- an SnS-type monolayer of Si2STe (Si and S above, Si and Te below), lowest form kept from a search in a 3×1 cell, on the polar form's lattice, space group P1: r²SCAN+rVV10 (remark: not checked against measurements; only roughly relaxed, and may have returned to the polar or another known form) magnitude of the electrostatic potential step across it 0.43 V, thickness between its outer atomic planes 4.01 Å